DFT (r2SCAN) run on ScAl3 in Pm-3m, isolated 0.61 nm thick (100) slab, 3 atomic layers, both faces Al-terminated, with 6 H atoms/nm² adsorbed in an ordered layer on the top face (remark: not checked against measurements) finished: [E(slab + n H) − E(slab) − (n/2) E(H2)]/n without ZPE = -0.16 eV
DFT (r2SCAN) run on NbAs in I4_1md, isolated 1.18 nm thick (001) slab, 8 atomic layers, unlike faces with the top one Nb-terminated, with 8.3 H atoms/nm² adsorbed in an ordered layer on the top face (remark: not checked against measurements; magnetic here, unlike the bulk, perhaps spuriously) finished: [E(slab + n H) − E(slab) − (n/2) E(H2)]/n without ZPE = -0.70 eV